| Formula | Symmetry | Theory | Remark | Mixing enthalpy with respect to I-43m Na3VTe4 and I-43m Na3TaTe4 [meV/atom] |
|---|---|---|---|---|
| trigonal Na9TaV2Te12 | No. 156 | DFT (PBEsol) | doubtful: the cell and its end members may not have kept one structure | 0.973 |